| Crystal | Symmetry | Case | Functional | Remark | Result |
|---|---|---|---|---|---|
| Nb2Cu3Ga | P63/mmc | (11-23) surface | r2SCAN | - | surface formation energy 2.15 J/m2 |
| alpha-Zr2O(PO4)2 | - | - | r2SCAN | - | calculated density 3.73 g/cc; decomposition energy (negative if stable) -25 meV/atom; cohesive energy E_c 6.43 eV per atom |
| aluminum titanium ruthenium oxide (Al16Ti7RuO40) | Fmm2, No. 42 | - | r2SCAN | - | elastic shear modulus 102 GPa; Young's modulus of elasticity 263 GPa |
| magnesium vanadium oxide (MgV2O5) | Cmcm, No. 63 | - | r²SCANh | - | calculated E_g (direct) 3.10 eV; calculated density 3.42 g/cc; decomposition energy (negative if stable) 7 meV/atom |
| V2Cr3Si3 | Ibam | - | r2SCAN | - | magnetic moment per atom 0.00 Bohr magnetons per atom |
| scandium iridium germanide (Sc3Ir2Ge3) | Cmcm, No. 63 | (001) facet | RPA, on RPBE's structures | - | CO adsorption energy E_ads calculated within the random-phase approximation (RPA) -1.11 eV |
| rubidium uranium sulfide (Rb2US4) | I4/mmm, No. 139 | interstitial H atom | the study of a defect (r²SCAN+rVV10, against HSE06's band edges) | - | defect formation energy at mid-gap under the most favorable growth conditions 0.28 eV |
| barium aluminum phosphide (Ba3AlP3) | Cmce, No. 64 | - | the study of doping limits (r²SCAN, against HSE06's band edges) | - | n-type Fermi-level pinning position below the conduction band edge -0.34 eV; E_F − E_V at the p-type doping limit -0.04 eV |
| gallium selenide (GaSe2) | P-1, No. 2 | neutral missing Se atom, Se-rich | r²SCAN+D4 | - | defect formation enthalpy ΔH_f 0.87 eV |
| bixbyite In2O3 | Ia-3 | interstitial O | r²SCAN, against HSE06's band edges | - | donor transition level below the conduction band minimum 1.60 eV; acceptor level above the VBM 2.36 eV; ionisation energy of the defect's deepest level with respect to the closer band edge 1.00 eV |
| rhombohedral SmOF | - | Sm-site Ta | the study of a defect in HSE06 (with r²SCAN's lattice and size correction) | 4f levels left out | donor ionisation energy E_C − E_D calculated with HSE06 1.26 eV; acceptor transition level of the defect above the valence band maximum (HSE06) 5.15 eV; HSE06 trap depth of the deepest defect level, relative to the nearest band edge 1.70 eV |
| yttrium manganese silicide (YMnSi2) | Cmcm, No. 63 | - | r²SCAN+rVV10 | - | calculated density 4.98 g/cc; cohesive energy E_c 5.03 eV per atom; density of states at the Fermi energy 0.272 per eV per atom |